At the ωB97X-D3(BJ) level, the product complex of the gas-phase silylation Pt(acac)2 + SiH2Cl2 → Pt(SiHCl2)(acac) + Hacac (singlet; Hacac: acetylacetone (enol), acac: acetylacetonate) shows an entropy relative to the separated reactants at 298 K and 1 bar of -154.9 J/(mol K), a d(Pt–H) of the additional bond between the reactants of 2.09 Å, a Mayer bond order of the extra platinum–hydrogen bond connecting the two reactant fragments of 0.25 and a Hirshfeld fragment charge (first reactant) of 0.12 e.

At the ωB97X-D3(BJ) level, the post-reaction complex of the ligand exchange SiF2(CH2CH3)2 + Zn(C2H5)2 → SiF(CH2CH3)3 + Zn(C2H5)F in the gas phase (multiplicity = 1) shows an entropy relative to the separated reactants at 298 K and 1 bar of -170.4 J/(mol K) and a Hirshfeld fragment charge (first reactant) of -0.24 e.

According to ωB97X-D3(BJ), the reactant complex of the gas-phase abstraction Ru(EtCp)(dmpd) + F → Ru(cyclo[C(CH2CH2)CHCHCHCH])(dmpd) + HF (doublet; dmpd: 2,4-dimethylpentadienyl) has an entropy relative to the separated reactants at 298 K and 1 bar of -110.9 J/(mol K), a d(Ru–F) of the additional bond between the reactants of 1.96 Å, a Mayer bond order of the extra ruthenium–fluorine bond connecting the two reactant fragments of 0.64, a Hirshfeld fragment charge (first reactant) of 0.36 e and a net spin population on the first reactant fragment of 0.91.

At the ωB97X-D3(BJ) level, the pre-reaction complex of the gas-phase protolysis MoCl5 + CH3C(O)OH → Mo(CH3C(O)O)Cl4 + HCl (S = 1/2) shows an entropy relative to the separated reactants at 298 K and 1 bar of -173.0 J/(mol K), a Hirshfeld fragment charge (first reactant) of -0.15 e and a net spin population on the first reactant fragment of 0.98.

At the ωB97X-D3(BJ) level, the initial complex of TiH3I with SiH4 on the gas-phase ligand-exchange pathway to TiH4 + SiH3I (multiplicity = 1) shows an entropy relative to the separated reactants at 298 K and 1 bar of -132.4 J/(mol K), a d(Ti–Si) of the additional bond between the reactants of 2.50 Å, a Mayer bond order of the extra titanium–silicon bond connecting the two reactant fragments of 0.57, a d(Ti–H) of the additional bond between the reactants of 1.98 Å, a Mayer bond order of the extra titanium–hydrogen bond connecting the two reactant fragments of 0.25 and a d(H–Si) of the additional bond between the reactants of 1.92 Å.

According to ωB97X-D3(BJ), the reactant complex (RC) of the oxidative addition RuCl2(CO)2(g) + HI(g) → RuHCl2I(CO)2(g) (multiplicity = 1) has an entropy relative to the separated reactants at 298 K and 1 bar of -133.9 J/(mol K) and a Hirshfeld fragment charge (first reactant) of -0.26 e.

At the ωB97X-D3(BJ) level, the pre-reactive complex for the protonolysis reaction GaF3 + H2O2 → Ga(OOH)F2 + HF in the gas phase (multiplicity = 1) shows an entropy relative to the separated reactants at 298 K and 1 bar of -146.9 J/(mol K) and a Hirshfeld fragment charge (first reactant) of -0.21 e.

According to ωB97X-D3(BJ), the pre-reactive complex for the protonolysis reaction BBr2OCH3 + CH3OH → BBr(OCH3)2 + HBr in the gas phase (multiplicity = 1) has an entropy relative to the separated reactants at 298 K and 1 bar of -169.1 J/(mol K) and a Hirshfeld fragment charge (first reactant) of -0.38 e.

According to ωB97X-D3(BJ), the post-reaction complex of the ligand exchange Pt(CH2CHCH2)2 + Si2H6 → PtH(CH2CHCH2) + CH2CHCH2SiH2SiH3 in the gas phase (multiplicity = 1) has an entropy relative to the separated reactants at 298 K and 1 bar of -145.4 J/(mol K), a d(Pt–Si) of the shorter extra bond linking the two reactants of 2.35 Å, a Pt-Si Mayer bond index for the shorter of the additional bonds between the reactant fragments of 0.76, a r(Pt-Si) for the longer additional inter-reactant bond of 2.36 Å, a MBO(Pt–Si) for the longer additional inter-reactant bond of 0.78 and a d(C–Si) of the additional bond between the reactants of 2.95 Å.

According to ωB97X-D3(BJ), the reactant complex of the gas-phase protolysis HfI4 + CH3CH(CH3)OH → Hf(CH3CH(CH3)O)I3 + HI (singlet) has an entropy relative to the separated reactants at 298 K and 1 bar of -165.5 J/(mol K) and a Hirshfeld fragment charge (first reactant) of -0.22 e.

According to ωB97X-D3(BJ), the reactant complex of the gas-phase ligand exchange Ta((CH3)3CN)(N(CH3)2)3 + AlH(CH3)2 → TaH((CH3)3CN)(N(CH3)2)2 + Al(N(CH3)2)(CH3)2 (multiplicity = 1) has an entropy relative to the separated reactants at 298 K and 1 bar of -196.3 J/(mol K), a d(Ta–Al) of the additional bond between the reactants of 2.89 Å, a Mayer bond order of the extra tantalum–aluminum bond connecting the two reactant fragments of 0.23, a d(N–Al) of the additional bond between the reactants of 1.90 Å, a Mayer bond order of the extra nitrogen–aluminum bond connecting the two reactant fragments of 0.71 and a Hirshfeld fragment charge (first reactant) of 0.21 e.

At the ωB97X-D3(BJ) level, the reactant complex of the gas-phase insertion TaH3Cp2 + SiF2 → TaH2(SiHF2)Cp2 (multiplicity = 1) shows an entropy relative to the separated reactants at 298 K and 1 bar of -160.4 J/(mol K) and a Hirshfeld fragment charge (first reactant) of 0.26 e.